First-principles data

C on O's site next to Hf on Al's site in α-Al2O3 (space group R-3c) (charge 0, spin 1/2, about C1 symmetry, nucleus: Al with 5 O at 1.83 to 2.09 Å and 1 C at 1.94 Å, 1.94 Å from the atom with the most spin) was studied in DD-PBE0 on HSE06 geometries, where its quadrupole coupling eQVzz/h of ²⁷Al equals -12.4 MHz and its net spin on the atom (in its Voronoi cell) equals 0.010 electrons. Within HSE06, the point defect Ca_{Al} in wurtzite AlN (space group #186) (charge +1, spin 1, about Cs symmetry, nucleus: Al with 4 N at 1.85 to 1.91 Å, 1.91 Å from the atom with the most spin, mean of 2 alike) is found to have a quadrupole coupling eQVzz/h of ²⁷Al of 6.47 MHz, a field-gradient asymmetry η of 0.70, a net spin on the atom (in its Voronoi cell) of -0.005 electrons, a net s spin on the atom (in its PAW sphere) of -0.003 electrons, a net p spin on the atom (in its PAW sphere) of -0.006 electrons and a net d spin on the atom (in its PAW sphere) of 0.003 electrons.